Computed values

crystal  symmetry  case  theory  remark  Em along [010] [eV]  Em (3D), upper bound [eV]  peak energy of the highest impurity–vacancy exchange step, measured from the most strongly bound impurity–vacancy pair [eV]
trimolybdenum silicide (Mo3Si)  Pm-3n  vacancy-mediated iridium diffusion, on the Mo sublattice, in a pair with one Mo vacancy  r2SCAN  not checked against measurements; an upper bound; activation energies built on it missed their lab check  3.01  3.10  2.12